WC predicts that ordered Mg₀.₇₅Zn₀.₂₅S (P4̄3m, cubic) has a calculated lowest direct bandgap of 2.793 eV.